Computed values

- RhAl (CsCl prototype), Σ3 (112)[1-10] symmetric tilt grain boundary, Cl on Rh site, replacing Rh at the most open boundary site, coverage of one solute atom per 0.87 nm²: r2SCAN (remark: not checked against measurements) segregation energy from a substitutional site in bulk RhAl (negative if bound) -0.34 eV